β-ZrF4(100) with one extra ZrF4 unit, reaction Zr(OCH3)4* → Zr(OCH3)4(g) at the added Zr atom (originally bonded to 6 F), 1.54 nm² supercell; ωB97M-V//r2SCAN+rVV10 (remark: not checked against measurements); desorption energy (E_des) of the etch product: 3.39 eV
bulk Si (Fd-3m) containing O_Si defects at a site fraction of 1.56% (7.7×10²⁰ cm⁻³), periodic array of neutral dopants, at the undoped r2SCAN lattice, site symmetry mm2; r²SCAN; mean lattice strain Δa/a on cell relaxation: -0.270 %; linear lattice dilation per unit dopant density: -3.48 Å³
CH3OH(a) → CH3(a) + OH(a) on Rh(111) precovered with 3.0 × 10¹⁴ CH2CHCH2/cm², supercell area of 1.01 nm²; harmonic transition-state theory on rev-vdW-DF2 (remark: this method missed its lab check on clean surfaces' barriers; a lower path, on which other bonds change too, may exist); lg(k_fwd/s⁻¹) at 200 °C: -8.4; lg(k_fwd/s⁻¹) at 300 °C: -4.9; lg(k_fwd/s⁻¹) at 400 °C: -2.4; 300 °C reverse rate constant per site at unit coverages, log10(k/s⁻¹): -5.6; log10 of the reactive sticking probability at 300 °C, assuming no blocking by the layer: -15.9
Co [P6_3/mmc, No. 194], relaxed [0001] tensile loading at a fixed hydrostatic pressure of 8 GPa, with the pressurized crystal as the stress and strain reference; GGA-PBEsol (remark: past the first instability in PBEsol); volume change at 12.5% tensile strain: 8.0 %; volume change at 15% tensile strain: 9.8 %; volume change at 17.5% tensile strain: 11.5 %; volume change at 20% tensile strain: 13.3 %; volume change at 22.5% tensile strain: 15.0 %; volume change at 25% tensile strain: 16.8 %
unfunctionalized NiAl(110), ordered monolayer of the phosphonic acid C11H25O4P (R-PO(OH)2 → RPO3H* + ½ H2, R = 11-hydroxyundecyl), molecular coverage 3.46 nm⁻², 2 per periodic cell; rev-vdW-DF2 (remark: this kind of calculation missed its lab check; such changes were mostly too negative); WF shift vs. uncoated substrate: -1.21 eV
interstitial H near the interface of amorphous Al2O3 on ZnO(11-20), 1.8 Å into the amorphous Al2O3 from interface 1, bonded to 1 O at charge +1, bonded to 1 Al at charge -1; r²SCAN (remark: one site in one model; one charge is only metastable; not converged with the cell's size; the same calculation in HSE06 missed its lab check); +1/0 CTL relative to the ZnO VBM: 4.42 eV; +1/-1 CTL relative to the ZnO VBM: 2.62 eV
the gas-phase protolysis NiHCl + H2 → NiH2 + HCl; collision-limit rate theory on r2SCAN-D4//ωB97X-D3(BJ) (remark: the same calculation in ωB97M-V missed its lab check on rates; no saddle was found, and the real rate may be far lower; a ground state's spin is unsure; one step's saddle wasn't found in DFT); upper bound on log10(k∞/cm³ molecule⁻¹ s⁻¹) at 100 °C: -28.4; upper bound on log10(k∞/cm³ molecule⁻¹ s⁻¹) at 200 °C: -24.2; upper bound on log10(k∞/cm³ molecule⁻¹ s⁻¹) at 300 °C: -21.5; upper bound on log10(k∞/cm³ molecule⁻¹ s⁻¹) at 400 °C: -19.6
m-HfO2, Nb–La defect pair (Nb_Hf–La_Hf), charge +1, spin 1/2, about C1 symmetry, nucleus: Hf with 7 O at 2.03 to 2.28 Å, 2.21 Å from the atom with the most spin; DD-PBE0 on HSE06 geometries; Voronoi atomic spin population ρ: 0.004 electrons
alpha-Al2O3, Rh dopant on an Al site, charge -3, spin 1/2, about C1 symmetry, nucleus: O with 3 Al at 1.77 to 1.87 Å and 1 Rh at 2.06 Å, 2.06 Å from the atom with the most spin; r2SCAN on HSE06 geometries (remark: this charge is never the stable one); nuclear quadrupole coupling constant of ¹⁷O: -1.68 MHz; Voronoi atomic spin population ρ: 0.027 electrons
H interstitial in amorphous Sn-Zn-O (Sn:Zn = 1:1), Δμ = 0 relative to ½H2, EF = CBM, sample 4 with 155 atoms; DD-PBE0 (remark: a learned potential made the glass; not checked against measurements); site-minimum formation energy, charge +1: -0.99 eV; E_form at the most stable site (q = -1, hydride only for q = -1): 0.51 eV; formation energy of the charge -1 defect at its most stable site as an OH group with two electrons trapped alongside: -0.70 eV
Si(100)-(2×1) slab fully Cl-capped at the dimers, one Cl per dimer atom, etch step (*O)2(*SiCl)SiCl + Cl(g) → (*O)2SiCl2 + *SiCl• (Cl• breaking the Si-Si dimer bond; O inserted in two of its back bonds), 1.18 nm² supercell; rev-vdW-DF2//r2SCAN+rVV10 (remark: r2SCAN+rVV10 missed its lab check on barriers; a lower path may exist; semilocal DFT tends to lower or remove radicals' barriers; without the halogen atom's spin-orbit coupling); saddle-point energy relative to the separated reactants: -0.15 eV
amorphous InGaZnO4 surface with 6.9 OH groups per nm², band of the O-H stretch of weakly hydrogen-bonded OH bonded to Ga and W (one mode per cell) at the reacting site after the step O-H* + WF6 → O-WF5* + HF, 1.2 nm² surface cell; r2SCAN+rVV10 (remark: not checked against measurements; one small patch, and a learned potential made the glass; the product may have lower forms); infrared band strength per cell for out-of-plane polarisation: 84 km/mol
ZB GaAs, interstitial Pt atom, charge +1, spin 1/2, about C1 symmetry, nucleus: Pt with 3 As at 2.36 to 2.62 Å and 3 Ga at 2.43 to 2.73 Å, part of the defect, 2.36 Å from the atom with the most spin; r2SCAN on HSE06 geometries (remark: transition-metal guests' couplings missed their lab check; the orbital term is left out, and may be large; in a test radical the isotropic part was over 25% off the all-electron value); b(¹⁹⁵Pt) (A∥ = a_iso + 2b): -57.7 MHz
SiMe3(NMe2) adsorbed on α-cristobalite SiO2(101) with 4.9 OCH3 per nm², non-dissociative adsorption, θ = 0.61 nm⁻²; r2SCAN+rVV10 (remark: at best metastable, as a reacted form is lower in r2SCAN+rVV10); E_def(surface): 0.12 eV; adsorbate contribution to the deformation energy: 0.02 eV; interaction energy of the deformed adsorbate and surface: -0.63 eV; adsorption energy contribution from nonlocal vdW correlation: -0.44 eV
β-Si3N4(0001) surface terminated with 6.0 NH2 and 6.0 NH per nm², band of the N-C stretch of CH3 bonded to N (mixed with the N-C stretch of CH2 bonded to C and N; C-C stretch of CH3 bonded to C; the highest in wavenumber of 3 such; one mode per cell) at the reacting site after the step N-H* + Hf(NEtMe)4 → N-Hf(NEtMe)3* + HNEtMe, 1.5 nm² surface cell; rev-vdW-DF2 (remark: the product may have lower forms); average length of the stretching bonds: 1.456 angstrom
hydroxylated rutile SnO2(110) slab, 4.7 terminal OH and 4.7 μ-OH per nm², surface Sn atom (bonded to 5 O, and to O of the adsorbate; 1.9 Å below the adsorbate-free surface's top heavy atom) beside the adsorbed product of the step OH* + AcOH → OAc* + H2O, surface coverage 0.78 nm⁻²; r2SCAN+rVV10 (remark: the product may have lower forms); shortest Sn–O bond length: 2.05 angstrom; length of the longest tin–oxygen bond: 2.08 angstrom; surface–adsorbate Sn–O bond length: 2.06 angstrom
amorphous Si2N2O with 1.7 NH2, 3.4 OH and 3.4 NH per nm², C atom (in C2HF3O2; bonded to 3 F and C) of reacted CF3COOH (inserted into a surface Si-N bond), coverage 0.85 per nm²; HSE06 ΔSCF on r2SCAN+rVV10 geometries (remark: its lab check passed, but had no case like this; one small patch, and a learned potential made the glass; the surface is metastable, as it has a lower form; other products may be lower); EB(C 1s) (adsorbate-free surface E_vac = 0, calibrated to one experimental line): 297.51 eV
N2H4(ads) → NH2NH(ads) + H(ads) on acetylacetonate-covered Mo(321) (1.8 ligands/nm²), 1.67 nm² cell, acac: acetylacetonate; RPBE//rev-vdW-DF2 (remark: the layer has a lower arrangement that the search missed; the clean surface's cell may differ in width); ΔEa,app (covered − clean), with gas-phase reference states: 0.12 eV
zinc-blende GaP [F-43m, No. 216], Ta dopant on a Ga site, ground-state structure at each charge state q; HSE (remark: the spin is unsure; not checked against measurements); acceptor ionization energy (0/-1): 2.19 eV; pressure derivative of the (0/-1) level position above the valence-band maximum: -8 meV/GPa; linear pressure coefficient of E_CBM − ε(0/-1): -12 meV/GPa
fluorinated β-Ga2O3(010) with 11.6 F/nm², ligand transfer F* + AlCl3 → Cl* + AlFCl2, which hands Cl to a top Ga atom (originally bonded to 3 F and 2 O), 1.37 nm² supercell; r2SCAN+rVV10 (remark: not checked against measurements; the surface is metastable, as it has a lower form); energy of the deepest well located, relative to the separated reactants: -3.21 eV; ΔE from the most strongly bound state found to the isolated products: 2.59 eV
adsorbate-free Ir (111) facet, surface Ir atom (bonded to 9 Ir, and to Ge of the adsorbate; level with the adsorbate-free surface's top heavy atom) beside intact adsorbed GeCl4, surface coverage 0.98 nm⁻²; r2SCAN ΔSCF on r2SCAN+rVV10 geometries (remark: its lab check passed, but had no case like this; partly dissociated, with a bond stretched by over 18%; at best metastable, as a reacted form is lower); BE(Ir 4f7/2) relative to the Fermi edge with single-line experimental calibration: 60.54 eV; ΔEB(Ir 4f7/2) relative to the substrate line: -0.27 eV; Ir 4f7/2 XPS shift due to initial-state effects, measured from the substrate's own peak: -0.42 eV; relaxation contribution to the Ir 4f7/2 chemical shift with respect to the substrate peak: 0.15 eV
2H-AlN, O–Li defect pair (O_N–Li_Al), charge +1, spin 1, about Cs symmetry, nucleus: Al with 4 N at 1.87 to 1.89 Å, 1.89 Å from the atom with the most spin, mean of 2 alike, the lower in isotropic coupling's size of 2 such; r2SCAN on HSE06 geometries (remark: the isotropic part lacks core polarization); isotropic hyperfine parameter a for ²⁷Al: -12.5 MHz; axial part b of the aluminum-27 hyperfine interaction (A∥ = A_iso + 2b): 0.55 MHz
(Al, Y)-codoped Pbcn HfO2 with 3.12% Al and 3.12% Y on the cation sublattice and 1.56% compensating vacancies on the O sublattice, zero pressure, one Hf30AlYO63 SQS; r²SCAN (remark: not checked against measurements); smallest of the three pseudocubic lattice parameters: 4.924 angstrom; intermediate pseudocubic lattice parameter: 5.214 angstrom; longest pseudocubic lattice parameter: 5.707 angstrom
amorphous In-Ga-Zn-O (In:Ga:Zn = 3:2:1), O atom (bonded to 2 In and 2 Ga; to 1 In and 2 Ga without the defect; 2.43 Å from the defect) at an O vacancy holding one H (charge -1; as H on metal; the missing O was bonded to 1 In, 1 Ga and 2 Zn; nearest metals Ga at 1.8 Å, Zn at 1.8 Å, In at 2.4 Å, Zn at 2.4 Å and Ga at 2.6 Å); r²SCAN (remark: such values missed their lab check; a learned potential made the glass; it may ionize in a larger cell; metals trap two of the electrons, and in HSE06 such forms are almost never as stable as charge +1); ¹⁷O quadrupole coupling constant (C_Q): -4.13 MHz; EFG tensor asymmetry: 0.53
amorphous InGaZnO4 with an amorphous SiO2 overlayer, In atom (bonded to 4 O at 2.00 to 2.47 Å and 1 N at 2.15 Å; bonded to the added N; 0.1 Å into the amorphous SiO2 from the interface) at an O vacancy with added N (charge 0; spin moment 1 μB; 1.3 Å into the amorphous InGaZnO4 from the interface) in a stack; r2SCAN ΔSCF on HSE06 geometries (remark: atoms' shifts narrowly missed their lab check; one small model of the interface; the mean of any spin-split line; includes this model's interface dipole); In 3d core-level shift with respect to the mean binding energy in the interior of a-InGaZnO4 without the defect: -0.04 eV
amorphous GaZnO_x (Ga/Zn = 5/1), O atom (bonded to 3 Ga; 2.40 Å from the defect) at an O vacancy holding one H (charge -1; as H on metal; the missing O was bonded to 3 Ga; nearest metals Ga at 1.6 Å, Ga at 1.7 Å, Ga at 2.1 Å, Ga at 3.2 Å and Ga at 3.6 Å); r²SCAN (remark: not checked against measurements; a learned potential made the glass; metals trap two of the electrons; without the cell's charged background, about 0.2 eV higher per unit of positive charge; with the core hole its sign may differ); O 1s binding energy shift in the initial-state approximation, relative to the O mean in the pristine film: -0.20 eV; initial-state oxygen 1s core-electron binding energy minus that of the same atom without the defect: -0.04 eV
amorphous In-Ga-Zn-O (In:Ga:Zn = 10:1:1), O atom (bonded to 4 In; 3.00 Å from the defect) at an O vacancy holding one H (charge -1; as H on metal; the missing O was bonded to 3 In and 1 Ga; nearest metals In at 1.8 Å, Ga at 1.9 Å, In at 2.4 Å, In at 2.8 Å and In at 3.4 Å); r²SCAN (remark: not checked against measurements; a learned potential made the glass; it may ionize in a larger cell; metals trap two of the electrons, and in HSE06 such forms are almost never as stable as charge +1; without the cell's charged background, about 0.2 eV higher per unit of positive charge; with the core hole its sign may differ); O 1s binding energy shift in the initial-state approximation, relative to the O mean in the pristine film: -0.29 eV; initial-state oxygen 1s core-electron binding energy minus that of the same atom without the defect: -0.10 eV
shorted FeCAP made of (001)-oriented Pca21 HfO2 and W(110) electrodes, 8 cation planes thick, bcc W strained to fit the film, abrupt single-domain model, polarization counted from cubic fluorite, with 1 O removed for each outermost cation at its top interface, polarized toward the top interface; LDA on r2SCAN+rVV10 geometries (remark: the same calculation in HSE06 missed its lab check); electron injection barrier at the electrode from which the polarization points away: 1.31 eV; electron barrier height for polarization directed toward the interface: 0.53 eV; Φp (P pointing away from the interface): 2.94 eV; p-type SBH (polarization into the interface): 3.72 eV
nitrogen-doped 2H-MoS2 (P63/mmc) at a doping level of 7.7×10²⁰ atoms/cm³ (2.08% S-site substitution), layered bulk, neutral dopants in a periodic supercell, undoped r2SCAN+rVV10 lattice parameters, without SOC; LAK on r2SCAN+rVV10 geometries (remark: the same calculation in HSE06 missed its lab check); m_opt,c of the pristine host under rigid-band hole doping to the same carrier concentration: 1.05 m_0; optical mass for E ⊥ c in the rigid-band model of the undoped crystal at matched hole density: 0.781 m_0
adsorbate-free Pt (111) facet, O atom (bonded to H and C, and to Pt of the surface) of intact adsorbed iPrOH, surface coverage 0.94 nm⁻²; r2SCAN+rVV10; bond distance R(O–H): 0.97 angstrom; bond distance R(O–C): 1.47 angstrom; d(O–Pt_surf): 2.26 angstrom; height above the topmost non-hydrogen atom of the adsorbate-free surface: 2.3 angstrom
Hf-site-substituted SrHfO3 in the perovskite structure (2 Sn per 8 f.u.), stress-free crystal modeled by one SQS with P21/m symmetry, pseudocubic lattice constants a ≤ b ≤ c; LDA (remark: the same calculation in PBEsol on the r2SCAN+rVV10 structure missed its lab check); ion-clamped dielectric constant in the a direction: 4.37; electronic dielectric constant ε∞ along b: 4.41; ε∞ along c: 4.41
vapor-phase conversion of SiH2ClCH3 and Al(CH3)3 into SiH2(CH3)2 and Al(CH3)2Cl by exchange of ligands; ωB97M-V//ωB97X-D3(BJ); Eckart transmission coefficient for the highest-energy transition state at 100 °C: 1.1; Eckart transmission coefficient for the highest-energy transition state at 200 °C: 1; Eckart transmission coefficient for the highest-energy transition state at 300 °C: 1; Eckart transmission coefficient for the highest-energy transition state at 400 °C: 1